Q: What does GGA-PBEsol give for magnesium zinc sulfide (Mg3ZnS4) (No. 121) (same cell size and shape as Mg3ZnSe4)?
A: The total (electronic + ionic) dielectric constant is 9.0.

Q: What does r²SCAN give for beryllium cadmium telluride (BeCd4Te5) (No. 82) (pressure: 2 GPa) (remark: without LO-TO splitting)?
A: The highest optical phonon frequency at Γ is 433 1/cm.

Task: estimate the r²SCAN result for yttrium lutetium zirconium phosphide (Y3LuZr2P6) (No. 38).
Answer: crystallographic density Dx 5.364 g/cm3, average nearest-neighbor distance ⟨dNN⟩ 2.708 Å, cell length a 5.513 Å, b 5.514 Å, unit-cell parameter c 16.50 Å and Y–neighbour distance averaged over the 6 closest atoms 2.771 Å

Q: What does GGA-PBEsol give for bismuth copper oxide (BiCuO4) (No. 65) (+0.5% (001) biaxial strain)?
A: The N(E) within ~0.2 eV of EF is 0.389 states/eV per atom, the strain energy Es is 0.423 meV per atom and the average in-plane stress (σxx + σyy)/2 (tensile > 0) is 1.127 GPa.